Simulation summary

| Formula | Case | Theory | Remark | Defect formation energy in charge state 0 [eV] |
|---|---|---|---|---|
| an O vacancy near the interface of amorphous Hf0.5Zr0.5O2 on amorphous SiO2 | 3.1 Å into the amorphous SiO2 from interface 1, at a site bonded to 2 Si, Fermi level at the VBM of amorphous Hf0.5Zr0.5O2, against O2 molecules | DFT-HSE06 | one site in one model; not checked against measurements | 6.01 |